chalcopyrite copper indium diselenide; MACE-MPA-0 (machine-learned potential); E_f -0.45 eV per atom; vs observed: formation enthalpy = -200 kJ/mol
D019 Mg3Sn, neutral magnesium self-interstitial, 24-atom cell, Sn-rich growth conditions; r²SCAN; defect formation energy 1.90 eV
CoNiSi4 [I41/amd], (110) surface plane, slab thickness = 5.7 Å; r²SCAN; electronic density of states near the Fermi level (within about 0.2 eV) 0.549 states/eV per atom
YAl2N3 [Cmc21], (110) surface plane, slab thickness = 5.0 Å; rev-vdW-DF2; electron affinity 2.23 eV